DFT results

Ba6Ga2O3N4 (P-1) was studied in r²SCAN, where its density equals 5.71 g/cm^3, its E_hull (compound itself excluded from the hull) equals 116 meV per atom and its atomization energy per atom equals 4.44 eV per atom.
Within r²SCAN+rVV10, CsLiGaF5 (C2/c) is found to have a density of 4.30 g/cm^3, an E_hull (compound itself excluded from the hull) of 25 meV per atom and an atomization energy per atom of 4.32 eV per atom.
SnF3 (R-3) was studied in r²SCAN+rVV10, where its density equals 4.61 g/cm^3, its E_hull (compound itself excluded from the hull) equals 35 meV per atom and its atomization energy per atom equals 4.10 eV per atom.
Ni4O3(O2) (R-3m) was studied in r²SCAN+U, where its density equals 6.28 g/cm^3.
Within r²SCAN, LiSr4Mg7ON7 (P3m1) is found to have a density of 3.78 g/cm^3, an E_hull (compound itself excluded from the hull) of 47 meV per atom and an atomization energy per atom of 3.88 eV per atom.
Within r²SCAN, BaLaAlSiO6 (F-43m) is found to have a density of 6.51 g/cm^3, an E_hull (compound itself excluded from the hull) of 200 meV per atom and an atomization energy per atom of 6.36 eV per atom.
Sr5P3H (P63/mcm) was studied in r²SCAN+rVV10, where its density equals 3.83 g/cm^3, its E_hull (compound itself excluded from the hull) equals -36 meV per atom and its atomization energy per atom equals 3.74 eV per atom.
Within vdW-DF-cx, PtSeS (R3m) is found to have a density of 8.11 g/cm^3 and an E_hull (compound itself excluded from the hull) of 41 meV per atom.